DFT results

Within HSE06, a zirconium–magnesium defect pair (ZrAl–MgAl) in wurtzite AlN (charge +1, spin 1/2, about Cs symmetry, nucleus: N with 3 Al at 1.91 Å and 1 Mg at 2.18 Å, with the most spin) is found to have a ¹⁴N principal hyperfine coupling constant (smallest in magnitude) of -13.9 MHz, a ¹⁴N HFC principal value A<sub>ii</sub> (second largest in magnitude) of -13.9 MHz, a ¹⁴N hyperfine A-tensor eigenvalue with the largest absolute value of 79.2 MHz and a core-polarization contribution to the ¹⁴N isotropic hyperfine coupling constant of -30.8 MHz.